Computed values

## InN in F-43m
DFT-r2SCAN results
energy relative to the R3m phase: 4.90 meV/atom

## ordered MgS₀.₄Se₀.₂Te₀.₄ in Cm
DFT-PBEsol results
hole effective mass (harmonic mean over directions): 0.591 m_e

## platinum(II) sulfide (PtS) in Fm-3m
RPA@r²SCAN results
energy relative to the P42/mmc phase: 514.8 meV/atom

## Sr₂In₆Si in P-3m1
OFR2 results
density of states within about 0.2 eV of the Fermi energy: 0.451 states/eV per atom

## hexagonal nickel selenide
RPA@PBEsol results
remark: doubtful: it includes the strain energy of another functional's geometry
heat of formation: -0.25 eV atom⁻¹
observed: NiSe (phase not stated): formation enthalpy -74.9 kJ/mol (298 K)

## V2Co4PtGeSi4 in I4mm
DFT-PBEsol results
calculated E_g: 0.00 eV

## LaCoIr in Imma
r²SCAN+SOC results
V/N: 17.4 Å3/atom

## ScAlSi2 in P-3m1
r²SCAN+SOC results
density of states within about 0.2 eV of the Fermi energy: 0.258 states/eV per atom

## Nb₂AlW₁₂ in I4/m, +1.5% shear strain between [110] and [001]
DFT-r2SCAN results
density of states within about 0.4 eV of the Fermi energy: 0.549 states/eV per atom
ΔE vs. the undeformed cell: 1.273 meV/atom
shearing stress: 1.716 GPa

## hexagonal strontium nickelate in P6₃/mmc, -3% uniaxial strain along [1-100]
DFT-r2SCAN results
remark: doubtful
hole effective mass (harmonic mean over directions): 3.974 m_e

## InAlO3 in R3c, -1% biaxial strain in the (0001) plane
SCAN+rVV10 results
hole effective mass (harmonic mean over directions): 2.297 m_e
ΔE vs. the undeformed cell: 3.769 meV/atom
mean biaxial stress (tension positive): -5.340 GPa

## WTa₂S₄Se₂ in P3m1
DFT-r2SCAN results
remark: doubtful: it includes the strain energy of another functional's geometry
heat of formation: -0.99 eV atom⁻¹